According to DFT-r2SCAN, NiS [P63/m] has a stiffness matrix element C11 of 119 GPa, a stiffness matrix element C12 of 55.4 GPa, a stiffness matrix element C13 of 76.2 GPa, a stiffness matrix element C33 of 155 GPa and a stiffness matrix element C44 of 23.6 GPa.
At the r2SCAN+U level, zinc manganese oxide (ZnMn₃O₇) [#148] shows a stiffness matrix element C15 of 2.9 GPa.
According to r2SCAN+U, ZnMnSiO5 [P-1] has a stiffness matrix element C44 of 104 GPa, a stiffness matrix element C55 of 80.3 GPa, a stiffness matrix element C66 of 38.3 GPa, a stiffness matrix element C14 of 21.3 GPa, a stiffness matrix element C15 of 18.3 GPa and a stiffness matrix element C16 of -51.8 GPa.
At the DFT-r2SCAN level, Ga7Al2 [P-31m] (remark: elastically unstable) shows a stiffness matrix element C11 of 74.5 GPa, a stiffness matrix element C12 of 61.7 GPa, a stiffness matrix element C13 of 55.9 GPa, a stiffness matrix element C33 of 73.2 GPa, a stiffness matrix element C44 of -2.7 GPa and a stiffness matrix element C15 of 3.6 GPa.